Calculated properties

cubic GaHo₄S₃ in Pm3̄m, gap: HSE06, wavelength: 365, period: 100, width: 30, height: 150
functional: PBEsol, with independent particles
optical constant n of the film at a wavelength of 365 nm: 2.07
optical constant k of the film at 365 nm: 1.49

Cu2CdSnTe4 in I-42m
functional: HSE06+D3
formation enthalpy: -0.2 eV/atom

tetragonal AsCa₄OSb in I4mm
functional: rev-vdW-DF2
volume: 24 Å³/atom

monoclinic Mg₂Te₃Zn in Cc
functional: r2SCAN
volume: 32 Å³/atom

rhombohedral La₆PdRh₃ in R3, wavelength: 633, thickness: 10
functional: r2SCAN
CIE b*: 2
chroma in the L*a*b* color space: 3
solar-weighted absorptance of a planar surface: 41 %
daylight transmittance at a film thickness of 10 nm: 23 %
bandwidth of hyperbolic dispersion: 0.00 eV
ΔR between polarizations at 633 nm: 1 points

Pd8AuTe2 in C2/m, (100) surface
functional: r2SCAN
work function Φ: 4.7 eV

rhombohedral BaGa in R3̄m, (0001) surface plane
functional: r²SCAN+rVV10
work function Φ: 2.9 eV

AlB₆Cr₄ MAB phase
functional: r2SCAN
bulk elastic modulus: 230 GPa

cubic In₃Se₄ in P4̄3m
functional: r²SCAN+rVV10
volumetric mass density: 5.15 g/cm³
energy relative to the most stable decomposition products: 99 meV/atom
cohesive energy per atom: 3.25 eV/atom
DOS at EF: 0.33 per eV per atom

ZrCu5 in F-43m
functional: r2SCAN
bulk elastic modulus: 156 GPa

orthorhombic GeOSe₂Sr in P2₁2₁2₁
functional: r²SCAN+rVV10
modulus of elasticity in shear: 18 GPa
modulus of elasticity in tension: 45 GPa

orthorhombic CoCuSc₂Sn₂ in Pmc2₁, wavelength: 633, thickness: 10
functional: r²SCAN+rVV10
remark: only rough, in a semimetal
middle principal plasma frequency normalised by the highest: 0.97